Calculated properties

Mo2C (P-31m); DFT-LDA; average volume per atom: 12 A^3/atom
Ga2InAsSb2 (P3m1), (0001)-plane biaxial strain: -1.2%; r2SCAN meta-GGA; average volume per atom: 28 A^3/atom
NiCoZr2 (P2_1/m), under 8 GPa; EAM (force field) (remark: doubtful: it relaxed to a cell whose proportions differ from the given one's by over 8%); average volume per atom: 15 A^3/atom
AgPd (P-6m2); DFT (PBEsol); average volume per atom: 16 A^3/atom
AlIr2Sr2Si (P4mm); r2SCAN meta-GGA; average volume per atom: 24 A^3/atom
CaSrTe2 (P4/mmm); DFT (PBEsol); average volume per atom: 34 A^3/atom
kesterite SnZnAg2Te4, (001)-plane biaxial strain: +0.75%; SOGGA; average volume per atom: 31 A^3/atom
BiSb3Te4S2 (Pm); HSE06+D3(BJ); average volume per atom: 28 A^3/atom
NbKSe3 (Amm2); DFT (PBEsol); average volume per atom: 26 A^3/atom
Zr2Hf2Se4STe3 (Pm); rVV10; average volume per atom: 28 A^3/atom
ReW2TaP4 (C2); optB88-vdW; average volume per atom: 15 A^3/atom
Ag2Cs3Cl2Br3 (I4/mmm), +1% [110] uniaxial strain; r2SCAN meta-GGA; average volume per atom: 38 A^3/atom
thortveitite-type scandium digermanate, (100)-plane biaxial strain: -1.5%; MACE-MPA-0+D3(BJ) (machine-learned potential); average volume per atom: 12 A^3/atom
Ga5In2P7 (I-4m2); r2SCAN meta-GGA; average volume per atom: 22 A^3/atom
Mo2W2S7Se (P3m1), (0001)-plane biaxial strain: -1.5%; SCAN+rVV10; average volume per atom: 18 A^3/atom
Zr2GeSiO8 (I-4); r²SCAN+rVV10; average volume per atom: 10 A^3/atom